{"compound": "TiVGaC", "space_group": "P-3m1", "method": "r2SCAN meta-GGA", "spectral reflectance R(λ) at 450 nm [%]": 50, "spectral reflectance R(λ) at 550 nm [%]": 51, "spectral reflectance R(λ) at 633 nm [%]": 52, "spectral reflectance R(λ) at 650 nm [%]": 52}
{"compound": "SrRhZnSi2", "space_group": "I-4m2, No. 119", "method": "r2SCAN meta-GGA", "spectral reflectance R(λ) at 450 nm [%]": 41, "spectral reflectance R(λ) at 550 nm [%]": 33, "spectral reflectance R(λ) at 633 nm [%]": 36, "spectral reflectance R(λ) at 650 nm [%]": 42}
{"compound": "PdCu4Sb", "space_group": "F-43m", "method": "r2SCAN meta-GGA", "spectral reflectance R(λ) at 450 nm [%]": 56, "spectral reflectance R(λ) at 550 nm [%]": 66, "spectral reflectance R(λ) at 633 nm [%]": 70, "spectral reflectance R(λ) at 650 nm [%]": 68}
{"compound": "Mg2In5Bi4", "space_group": "P2/m, No. 10", "method": "r2SCAN+rVV10", "spectral reflectance R(λ) at 450 nm [%]": 75, "spectral reflectance R(λ) at 550 nm [%]": 75, "spectral reflectance R(λ) at 633 nm [%]": 74, "spectral reflectance R(λ) at 650 nm [%]": 74}
{"compound": "Nd2Cu2Cd", "space_group": "P4/mbm, No. 127", "method": "r2SCAN meta-GGA", "spectral reflectance R(λ) at 450 nm [%]": 41, "spectral reflectance R(λ) at 550 nm [%]": 51, "spectral reflectance R(λ) at 633 nm [%]": 52, "spectral reflectance R(λ) at 650 nm [%]": 54}
{"compound": "Co2Cu", "space_group": "P-3m1", "method": "r2SCAN meta-GGA", "spectral reflectance R(λ) at 450 nm [%]": 57, "spectral reflectance R(λ) at 550 nm [%]": 64, "spectral reflectance R(λ) at 633 nm [%]": 68, "spectral reflectance R(λ) at 650 nm [%]": 69}
{"compound": "SrRh6Si4", "space_group": "P-6m2, No. 187", "method": "r2SCAN meta-GGA", "spectral reflectance R(λ) at 450 nm [%]": 48, "spectral reflectance R(λ) at 550 nm [%]": 55, "spectral reflectance R(λ) at 633 nm [%]": 54, "spectral reflectance R(λ) at 650 nm [%]": 54}
{"compound": "Ag4Au4Sn", "space_group": "I4/mmm, No. 139", "method": "r2SCAN meta-GGA", "spectral reflectance R(λ) at 450 nm [%]": 61, "spectral reflectance R(λ) at 550 nm [%]": 74, "spectral reflectance R(λ) at 633 nm [%]": 81, "spectral reflectance R(λ) at 650 nm [%]": 82}